DFT results

crystal & system & method & remark & reactive adsorption energy from the gas (negative if exothermic) [eV] \\
\hline
MoO$_2$Cl$_2$ on fluorinated anatase TiO$_2$(101), 5.2 terminal + 5.2 bridging F per nm² & coverage 0.86 per nm², reacted: MoO2FCl2 (with F from the surface, on F and Ti) & ωB97M-V//r2SCAN+rVV10 & not checked against measurements; other products may be lower & -0.41 \\
H$_2$S adsorbate on the clean (0001) surface of ruthenium & coverage 0.99 per nm², reacted: split into S (on Ru) and 2 × H (on Ru), 2 S-H bonds opened & r2SCAN+rVV10 & this method missed its lab check; other products may be lower & -4.11 \\
3-hexyne adsorbed on Si(100)-(2×1), with one H on each dimer atom & coverage 0.85 per nm², reacted: 2 of its C on 1 Si, inserted into a surface bond, and in the surface 1 Si-Si bond opened & r2SCAN+rVV10 & not checked against measurements; other products may be lower & -1.90 \\
SiCl$_4$(ads) on bare monoclinic-phase ZrO$_2$(001) & coverage 0.93 per nm², reacted: split into SiCl3 (on O and Zr) and Cl (on Zr), 1 Si-Cl bond opened & r2SCAN+rVV10 & not checked against measurements; the surface is metastable, as it has a lower form; other products may be lower & -3.45 \\
acetone adsorbed on amorphous SiO2 with 4.1 F per nm² & coverage 0.69 per nm², reacted: its O on 1 Si, 1 of its C on 1 O, inserted into a surface bond, and in the surface 1 Si-O bond opened & HSE06-D3//r2SCAN+rVV10 & not checked against measurements; one small patch, and a learned potential made the glass; the surface is metastable, as it has a lower form; other products may be lower & -1.06 \\
H2Se adsorbed on hydroxylated monoclinic HfO2(-111), with 2.3 terminal OH and 2.3 bridging OH per nm² & coverage 0.76 per nm², reacted: split into SeH (on Hf) and H (on O), 1 Se-H bond opened & rev-vdW-DF2//r2SCAN+rVV10 & not checked against measurements; other products may be lower & -0.98 \\
H$_2$O$_2$ on the bare NiAl(110) surface & coverage 1.08 per nm², reacted: split into 2 × OH (on Al and Ni), 1 O-O bond opened & RPBE & the same calculation in r2SCAN+rVV10 missed its lab check; other products may be lower & -4.24 \\
HF adsorbed on bare amorphous Al2O3 & coverage 0.90 per nm², reacted: split into F (on Al) and H (on O), 1 F-H bond opened & r2SCAN+rVV10 & not checked against measurements; one small patch, and a learned potential made the glass; other products may be lower & -2.64 \\
ZnEt2 adsorbed on Ir(111), with a quarter layer of O in fcc hollows (2×2) & coverage 0.98 per nm², reacted: split into ZnC2H5 (on Ir) and C2H5 (on Ir), 1 Zn-C bond opened & r2SCAN+rVV10 & not checked against measurements & -2.78 \\
InMe3 adsorbed on bare C54-TiSi2(001) & coverage 0.64 per nm², reacted: split into InC2H6 (on Si and Ti) and CH3 (on Si), 1 In-C bond opened & optB88-vdW & not checked against measurements; the thin slab distorts; the surface is metastable, as it has a lower form; other products may be lower & -2.34 \\
EtSH adsorbed on hydroxylated wurtzite ZnO(0001), with 5.6 bridging OH per nm² & coverage 0.92 per nm², reacted: split into C2H5S (on Zn) and H (on O), 1 S-H bond opened & rev-vdW-DF2//r2SCAN+rVV10 & not checked against measurements; the slab has an unscreened polarization field; other products may be lower & -1.76 \\
DEZ adsorbed on the clean Ta(110) surface & coverage 0.81 per nm², reacted: split into ZnC2H5 (on Ta) and C2H5 (on Ta), 1 Zn-C bond opened & rev-vdW-DF2 & the same calculation in r2SCAN+rVV10 missed its lab check; other products may be lower & -2.66 \\
InMe3 adsorbed on bare Si0.5Ge0.5(100), with buckled dimers (p(2×2)) & coverage 0.82 per nm², reacted: split into InCH3 (on Ge and Si), CH3 (on Ge) and CH3 (on Si), 2 In-C bonds opened & HSE06-D3//r2SCAN+rVV10 & the same calculation in r2SCAN+rVV10 missed its lab check; one random arrangement of the alloy & -4.30 \\
XeF$_2$ adsorbate on the clean (111) surface of platinum & coverage 0.94 per nm², reacted: split into Xe (on Pt) and 2 × F (on Pt), 2 Xe-F bonds opened & rev-vdW-DF2 & the same calculation in r2SCAN+rVV10 missed its lab check; other products may be lower & -2.58 \\
acetic acid adsorbed on AlN(0001), with NH2 on three in four of the top Al atoms and NH3 on the rest & coverage 1.00 per nm², reacted: split into C2H3O2 (unbound) and H (on N), 1 O-H bond opened & HSE06-D3//r2SCAN+rVV10 & not checked against measurements; the slab has an unscreened polarization field; other products may be lower & -0.87 \\
MeSH adsorbed on bare RuO2(110) & coverage 0.85 per nm², reacted: split into CH3S (on Ru) and H (on O), 1 S-H bond opened & vdW-DF2 & the same calculation in r2SCAN+rVV10 missed its lab check; other products may be lower & -1.89 \\
InMe3 adsorbed on bare GaN(10-10) & coverage 1.01 per nm², reacted: split into InCH3 (on Ga and N), CH3 (on N) and CH3 (on Ga), 2 In-C bonds opened & rev-vdW-DF2//r2SCAN+rVV10 & not checked against measurements; other products may be lower & -3.32 \\
SF$_6$ on the bare InP(110) surface & coverage 0.68 per nm², reacted: split into SF3 (unbound), 2 × F (on In) and F (on P), 3 S-F bonds opened & ωB97M-V//r2SCAN+rVV10 & the same calculation in r2SCAN+rVV10 missed its lab check; other products may be lower & -2.75 \\